Calculated properties

According to DFT-r2SCAN, GaAl7N8 in Cmmm (+2% biaxial strain in the (001) plane) has a longest center-to-vertex distance in the Al coordination polyhedron of 2.089 Å and a perpendicular strain ε⊥ along the (001) normal of -0.497 %.
According to DFT-HSE06, CaZn2AlSi in Imm2 has a Debye temperature from elastic constants of 445.1 K.
At the DFT-r2SCAN level, Ti2WCu in P4/mmm (in the unit cell of Ti2WAl) shows a phonon-limited basal-plane resistivity at room temperature of 37.68 μΩ cm, a ρph(300 K) along c of 38.20 μΩ cm, an electron-phonon mass enhancement parameter λ of 0.692 and a mean free path of electrons at room temperature of 2.708 nm.
According to DFT-PBEsol, LiZrRuAs in F-43m (remark: without LO-TO splitting) has a maximum zone-center phonon frequency (no LO-TO splitting) of 396 cm-1.
At the PET-OMAD-S (machine-learned potential) level, Mg2HfZr3In6 in I4mm (1.5 GPa) shows a min. optical phonon freq. at Γ (imag. as negative) of 50.65 cm-1.
At the PET-OMat-S (machine-learned potential) level, W2Nb4C5Si in P3m1 shows an E_form of -0.17 eV atom⁻¹.
According to AM05, MnFeB2 in Amm2 has an atomic volume of 7.9 A^3/atom.
At the PET-OMat-S (machine-learned potential) level, indium tantalate in Cmmm (applied [010]–[100] shear of +1.5%) shows a ΔE vs. the undeformed cell of 0.233 meV/atom and a τ_shear of 0.429 GPa.